PBEsol gives Ti2LaKO6 [I-42m, #121] a lowest zone-center optical phonon frequency (negative if imaginary) of -47.96 cm-1.

PET-OMat-S (machine-learned potential) predicts that NiPtK4 [R-3m, #166] has a lowest zone-center optical phonon frequency (negative if imaginary) of 36.04 cm-1.

PET-OMAD-S+D3(BJ) (machine-learned potential) predicts that CdZnCl4 [C2/m] has a lowest zone-center optical phonon frequency (negative if imaginary) of 58.22 cm-1.

SevenNet-l3i5 (machine-learned potential) predicts that NiCoB [Ima2, #46] has a lowest zone-center optical phonon frequency (negative if imaginary) of 125.8 cm-1.

EAM (force field) predicts that TiCoNi2Al2 [Amm2] has a lowest zone-center optical phonon frequency (negative if imaginary) of -72.10 cm-1.

PET-MAD-S 1.6 (machine-learned potential) gives In4CuAg [I422, #97] a lowest zone-center optical phonon frequency (negative if imaginary) of 49.34 cm-1.

PET-MAD-S 1.6+D3(BJ) (machine-learned potential) gives W3S4Se2 [Cm] a lowest zone-center optical phonon frequency (negative if imaginary) of 130.5 cm-1.

PBE predicts that Ga2CS [R3m, #160] has a lowest zone-center optical phonon frequency (negative if imaginary) of 99.82 cm-1.

PET-OMat-S+D3(BJ) (machine-learned potential) predicts that SnSi2Ge3 [Imm2, #44] has a lowest zone-center optical phonon frequency (negative if imaginary) of 63.74 cm-1.

PBEsol gives WSiC2 [R3m, #160] a lowest zone-center optical phonon frequency (negative if imaginary) of 132.3 cm-1.

PET-OMat-S (machine-learned potential) gives ordered Ta0.5Nb0.5P [Imm2, #44] a lowest zone-center optical phonon frequency (negative if imaginary) of 156.5 cm-1.

PBE gives ordered HgS0.5Se0.5 [P63mc, #186] a lowest zone-center optical phonon frequency (negative if imaginary) of 19.40 cm-1.

PET-OMAD-S (machine-learned potential) predicts that In5P3Sb2 [Imm2] has a lowest zone-center optical phonon frequency (negative if imaginary) of 31.68 cm-1.

PET-OMat-S (machine-learned potential) predicts that NiVSi [F-43m, #216] has a lowest zone-center optical phonon frequency (negative if imaginary) of 280.9 cm-1.

MACE-MPA-0 (machine-learned potential) predicts that In2AuAgO4 [P-6m2, #187] has a lowest zone-center optical phonon frequency (negative if imaginary) of 39.14 cm-1.

PBE gives Li2GaAlO4 [C2/m] a lowest zone-center optical phonon frequency (negative if imaginary) of 204.2 cm-1 and an ε∞ (isotropic average) of 3.420.

PBEsol predicts that ordered Cd0.2Zn0.8S [R3m, #160] has a lowest zone-center optical phonon frequency (negative if imaginary) of 38.68 cm-1.

MACE-MPA-0 (machine-learned potential) predicts that Ru2RbGe2 [Fddd, #70] has a lowest zone-center optical phonon frequency (negative if imaginary) of 61.50 cm-1.

PBE predicts that TiWO4 [Cmmm, #65] has a lowest zone-center optical phonon frequency (negative if imaginary) of 147.8 cm-1.

MACE-MPA-0 (machine-learned potential) gives Ta3WN4 [Imm2] a lowest zone-center optical phonon frequency (negative if imaginary) of 107.3 cm-1.

PBEsol gives ordered Mg0.8Zn0.2O [C2/m, #12] a lowest zone-center optical phonon frequency (negative if imaginary) of 144.3 cm-1.

PET-OMat-S (machine-learned potential) gives CuNiCo [P3m1, #156] a lowest zone-center optical phonon frequency (negative if imaginary) of 108.3 cm-1.

PBE gives ordered GaP0.8As0.2 [Cm, #8] a lowest zone-center optical phonon frequency (negative if imaginary) of 76.93 cm-1.

PBEsol predicts that NbMnC2 [P63/mmc, #194] has a lowest zone-center optical phonon frequency (negative if imaginary) of 134.3 cm-1.